Q: What does hybrid DFT (HSE06) give for the (110) facet of Nb<sub>2</sub>VMo (space group No. 225) (6.7 Å film)?
A: The E<sub>vac</sub> − E<sub>F</sub> is 4.77 eV.

Q: What does r2SCAN+D4 give for a freestanding sheet of Bi<sub>3</sub>Te<sub>4</sub>?
A: The E<sub>vac</sub> − E<sub>F</sub> is 4.36 eV.

Task: estimate the HISS result for the (100) surface of VRh (space group Cmmm) (14.4 Å film).
Answer: E<sub>vac</sub> − E<sub>F</sub> 4.57 eV

Task: estimate the HSE12 result for the (11-20) facet of In<sub>2</sub>CoNiSb<sub>2</sub> (space group No. 160) (6.5 Å film).
Answer: E<sub>vac</sub> − E<sub>F</sub> 4.56 eV